HSE run on C3 N3 Ta1 Ti5 in #99 finished: formation energy = -1.39 eV/atom
r²SCAN run on NiAl4Ge in P4/mmm finished: formation energy = -0.26 eV/atom
GGA-PBEsol run on Sc1 Ti5 in #189 finished: formation energy = 0.03 eV/atom
SevenNet-0 (machine-learned potential) run on Zn4CdS3Se2 in I4mm finished: formation energy = -0.53 eV/atom
MACE-MPA-0 (machine-learned potential) run on BaBiPO6 in P312 finished: formation energy = -1.93 eV/atom
PET-OMAD-S+D3(BJ) (machine-learned potential) run on Cs2 P2 Si1 in #72 finished: formation energy = -0.57 eV/atom
rev-vdW-DF2 run on Ti2ZnGe in I4/mmm finished: formation energy = -0.43 eV/atom
RPA@r2SCAN run on Ag1 In2 Sc1 in #225 finished: formation energy = -0.18 eV/atom
PET-OMat-S (machine-learned potential) run on MgCdSi2P4 in I-4 finished: formation energy = -0.33 eV/atom
LDA run on AgIn2AsTe2 in I-4m2 finished: formation energy = -0.20 eV/atom
PET-OMAD-S (machine-learned potential) run on Be1 H1 Mg1 P1 in #156 finished: formation energy = -0.35 eV/atom
HSE run on Au2Si in Fm-3m finished: formation energy = 0.09 eV/atom
HSE run on Pd3 Te2 in #155 finished: formation energy = -0.55 eV/atom
SCAN+rVV10 run on S3 Sn1 Ta1 Te1 in #156 finished: formation energy = -0.57 eV/atom
rVV10 run on Bi2 In1 Sb1 Te6 in #8 finished: formation energy = -0.19 eV/atom
SCAN+rVV10 run on S3 Sc2 in #167 (remark: doubtful: it includes the strain energy of another functional's geometry) finished: formation energy = -2.23 eV/atom; vs lab value: S3 Sc2 (Fddd): formation enthalpy -1171.5 kJ/mol, or -2.4284 eV/atom (298 K)
r²SCAN run on ordered Sn0.25Ge0.75S2 in #1 finished: formation energy = -0.40 eV/atom
SevenNet-l3i5 (machine-learned potential) run on RuGaGe in F-43m finished: formation energy = -0.16 eV/atom
SevenNet-0 (machine-learned potential) run on B1 Ba1 Bi1 S4 in #12 finished: formation energy = -0.98 eV/atom
r²SCAN run on ZnHg3S3Te in Pmn21 finished: formation energy = -0.36 eV/atom
vdW-DF-C09 run on B6 C1 in #166 finished: formation energy = -0.01 eV/atom
r2SCAN+D3(BJ) run on ordered AuGaSe1.5S0.5 in #6 finished: formation energy = -0.49 eV/atom
HSE run on Hf1 N4 Nb1 V2 in #156 (remark: doubtful: it includes the strain energy of another functional's geometry) finished: formation energy = -1.21 eV/atom
GGA-PBEsol run on Ca4 N2 Se1 in #63 finished: formation energy = -1.20 eV/atom